Computed values

With HSE06 ΔSCF on r2SCAN+rVV10 geometries, we obtain for a C atom (in C4H12NO3Si; bonded to 3 H and C; C-C 1.52 Å) of the adsorbed product of the step O-SiH2(NEt2)* + O3 → O-SiH2(NEtCHMe-OOOH)* (earlier: SiH2(NEt2)2 binds at O-H and loses NEt2 as HNEt2) on (101)-oriented α-cristobalite SiO$_2$ with a single-silanol surface concentration of 4.9 × 10¹⁴ cm⁻² (adsorbed at an areal density of 0.61/nm²) (remark: not checked against measurements; the product may have lower forms) a C 1s chemical shift with respect to C bonded to 3 H and C in BDEAS vapor of -0.12 eV.

With PBEsol ΔSCF on r2SCAN+rVV10 geometries, we obtain for a C atom (bonded to O and Co, and to O of the surface) of intact adsorbed dicobalt hexacarbonyl tert-butylacetylene on bare m-HfO$_2$($\bar{1}$11) surface (adsorbed at an areal density of 0.76/nm²) (remark: not checked against measurements; at best metastable, as a reacted form is lower; less sure, as electrons probably drifted into a level that the hole pulls down) a core-level C 1s binding-energy shift (relative to C bonded to O and Co in gaseous CCTBA, a mean over 6 such atoms) of -0.98 eV.

Calculations on a C atom (in C12H10Co2O6; bonded to 3 H and C; one of 3 alike) of reacted dicobalt hexacarbonyl tert-butylacetylene (rearranged) on clean (111) surface of aluminum (adsorbed at an areal density of 0.91/nm²) with RPBE ΔSCF on r2SCAN+rVV10 geometries (remark: not checked against measurements; other products may be lower; the hole is probably overscreened in this small cell; a charge-transfer final state, so the main line may lie higher) yield a core-level C 1s binding-energy shift (relative to C bonded to 3 H and C in gaseous CCTBA, after adding the adsorbate-free surface's work function) of -1.20 eV.

With PBEsol ΔSCF on r2SCAN+rVV10 geometries, we obtain for a C atom (bonded to 2 H, O and C; C-O 1.41 Å, C-C 1.51 Å; one of 2 alike) of intact adsorbed Si(OEt)4 on bare (0001) face of beta-Si$_3$N$_4$ (adsorbed at an areal density of 0.67/nm²) (remark: not checked against measurements; the surface is metastable, as it has a lower form; partly dissociated, with a bond stretched by over 18%) a shift in C 1s binding energy relative to C bonded to 2 H, O and C in gas-phase Si(OEt)4 (TEOS) of 0.45 eV.

With r2SCAN ΔSCF on r2SCAN+rVV10 geometries, we obtain for a C atom (bonded to H and 2 C; one of 3 alike) of intact adsorbed pyridine on bare α-Al$_2$O$_3$ (1$\bar{1}$02) substrate (adsorbed at an areal density of 0.82/nm²) (remark: not checked against measurements) a C 1s core-level shift relative to C bonded to H and 2 C in gas-phase pyridine, averaged over 3 such atoms of 0.35 eV, an initial-state part of the C 1s shift (relative to C bonded to H and 2 C in gaseous pyridine, a mean over 3 such atoms) of 1.29 eV and a final-state (screening) part of the C 1s shift (relative to C bonded to H and 2 C in gaseous pyridine, a mean over 3 such atoms) of -0.94 eV.

With PBEsol ΔSCF on r2SCAN+rVV10 geometries, we obtain for a C atom (in C7H9; bonded to 3 C) of the adsorbed product of the step Ru(EtCp)2 → Ru(EtCp)* + EtCp* on Ir(111), with a quarter layer of O in fcc hollows (2×2) (coverage 0.98 per nm²) (remark: not checked against measurements; the product may have lower forms) a core-level C 1s binding-energy shift (relative to C bonded to 3 C and Ru in gaseous Ru(EtCp)2, after adding the adsorbate-free surface's work function) of -0.71 eV.

With PBEsol ΔSCF on r2SCAN+rVV10 geometries, we obtain for a C atom (bonded to 2 H and 2 C; one of 2 alike) of intact adsorbed (1,3-cyclohexadiene)(methylcyclopentadienyl)iridium on clean (111) surface of copper (adsorbed at an areal density of 0.67/nm²) (remark: not checked against measurements; partly dissociated, with a bond stretched by over 18%; a charge-transfer final state, so the main line may lie higher) a core-level C 1s binding-energy shift (relative to C bonded to 2 H and 2 C in gaseous Ir(MeCp)(chd), after adding the adsorbate-free surface's work function) of 0.10 eV.

Calculations on a C atom (bonded to 2 F and C) of intact adsorbed hexafluorobutadiene on bare m-ZrO$_2$($\bar{1}$11) surface (adsorbed at an areal density of 0.75/nm²) with HSE06 ΔSCF on r2SCAN+rVV10 geometries (remark: not checked against measurements; at best metastable, as a reacted form is lower) yield a C 1s binding energy minus that of C bonded to 2 F and C in gaseous C$_4$F$_6$ of -1.47 eV.